Simulation summary

Compound	Space group	Method	Shear modulus (VRH average) [GPa]	VRH Young's modulus [GPa]	Isotropic Poisson ratio (VRH)	Speed of sound (longitudinal, polycrystalline) [km s⁻¹]	S-wave velocity of the polycrystalline material [km s⁻¹]	Debye temperature (elastic) [K]
Ti<sub>3</sub>MoGa<sub>2</sub>	Cmmm	PET-OMAD-S (machine-learned potential)	57.93	152.6	0.317	5.605	2.901	390.0